Computed values

We ran HSE06 on a Be_i-Fe_Ga pair in hexagonal gallium mononitride (charge +1, spin 2, about Cs symmetry, nucleus: Be with 3 N at 1.65 to 1.77 Å, 1 Fe at 2.24 Å and 4 Ga at 2.27 to 2.61 Å, part of the defect, 2.24 Å from the atom with the most spin) and found that its ⁹Be hyperfine eigenvalue with the smallest magnitude is 1.14 MHz, its intermediate-magnitude principal ⁹Be hyperfine value is -1.21 MHz and its principal ⁹Be hyperfine coupling largest in magnitude is 1.32 MHz.